First-principles data

Formula; Space group; Theory; Result
orthorhombic lithium dititanate; Ccc2, No. 37; r²SCAN, for one domain at 0 K; unsigned longitudinal piezoelectric modulus d in the c direction 6.2 pC/N
N-phase sodium niobate; -; r²SCAN, for one domain at 0 K; unsigned longitudinal piezoelectric modulus d in the c direction 15.8 pC/N
LiNbO3-type zinc metatitanate; -; r²SCAN, for one domain at 0 K; unsigned longitudinal piezoelectric modulus d in the c direction 11.0 pC/N
Na2GaAlSi2O8; P-4; r²SCAN, for one domain at 0 K; unsigned longitudinal piezoelectric modulus d in the c direction 0.0 pC/N
C2HN3; Cmc21; PBEsol, for one domain at 0 K; unsigned longitudinal piezoelectric modulus d in the c direction 0.3 pC/N
trigonal barium zincate; P3_121, No. 152; r²SCAN+rVV10, for one domain at 0 K; unsigned longitudinal piezoelectric modulus d in the c direction 0.0 pC/N
rhombohedral K3AgBr4; R3m, No. 160; r²SCAN+rVV10, for one domain at 0 K; unsigned longitudinal piezoelectric modulus d in the c direction 7.1 pC/N
BaCaF4; Cmc21; r²SCAN, for one domain at 0 K; unsigned longitudinal piezoelectric modulus d in the c direction 20.8 pC/N
Zr3GeO8; I-42m; r²SCAN, for one domain at 0 K; unsigned longitudinal piezoelectric modulus d in the c direction 0.0 pC/N
Ga2SnSiS6; P1; r²SCAN+rVV10, for one domain at 0 K; unsigned longitudinal piezoelectric modulus d in the c direction 3.4 pC/N
hexagonal Tb3AuSnS7; P6_3, No. 173; r²SCAN, for one domain at 0 K; unsigned longitudinal piezoelectric modulus d in the c direction 31.7 pC/N
trigonal Na3Sb(AsF6)2F6; P-3, No. 147; a symmetry test for piezoelectricity; "unsigned longitudinal piezoelectric modulus d in the c direction 0.0 pC/N; maximum thickness-extensional electromechanical coupling k_t² 0.0 %; largest d33 over all crystal orientations 0.0 pC/N; piezoelectric coefficient e33 along the direction of its maximum 0.00 C m⁻²; largest transverse piezoelectric stress coefficient e31,f of a film clamped in plane 0.00 C m⁻²; g33,max 0 mV m/N"
monoclinic sodium calcium orthosilicate; Pc, No. 7; PBEsol, for one domain at 0 K; unsigned longitudinal piezoelectric modulus d in the c direction 19.7 pC/N
tetragonal NaAlSiS4; I-4, No. 82; r²SCAN, for one domain at 0 K; unsigned longitudinal piezoelectric modulus d in the c direction 0.0 pC/N
rhombohedral CsGeBr3; R3m; r²SCAN+rVV10, for one domain at 0 K; unsigned longitudinal piezoelectric modulus d in the c direction 28.6 pC/N
orthorhombic zirconium titanate; Pca2_1, No. 29; r²SCAN, for one domain at 0 K; unsigned longitudinal piezoelectric modulus d in the c direction 0.5 pC/N
wurtzite magnesium sulfide; -; r²SCAN, for one domain at 0 K; unsigned longitudinal piezoelectric modulus d in the c direction 12.6 pC/N
orthorhombic CaMg2GaN3; Imm2, No. 44; r²SCAN, for one domain at 0 K; unsigned longitudinal piezoelectric modulus d in the c direction 1.2 pC/N
rhombohedral magnesium orthotellurate; R3, No. 146; r²SCAN, for one domain at 0 K; unsigned longitudinal piezoelectric modulus d in the c direction 2.0 pC/N
hexagonal BaZn(BO3)F; P-6, No. 174; r²SCAN, for one domain at 0 K; unsigned longitudinal piezoelectric modulus d in the c direction 0.0 pC/N
Fe2P-type barium iodide; -; r²SCAN, for one domain at 0 K; unsigned longitudinal piezoelectric modulus d in the c direction 0.0 pC/N
rhombohedral cesium iodate; R3m, No. 160; r²SCAN, for one domain at 0 K; unsigned longitudinal piezoelectric modulus d in the c direction 14.1 pC/N
hexagonal Na4Al3Si3O12Cl; P6_3, No. 173; r²SCAN, for one domain at 0 K; unsigned longitudinal piezoelectric modulus d in the c direction 2.0 pC/N
TiSnO4; Cmmm; a symmetry test for piezoelectricity; "unsigned longitudinal piezoelectric modulus d in the c direction 0.0 pC/N; maximum thickness-extensional electromechanical coupling k_t² 0.0 %; largest d33 over all crystal orientations 0.0 pC/N; piezoelectric coefficient e33 along the direction of its maximum 0.00 C m⁻²; largest transverse piezoelectric stress coefficient e31,f of a film clamped in plane 0.00 C m⁻²; g33,max 0 mV m/N"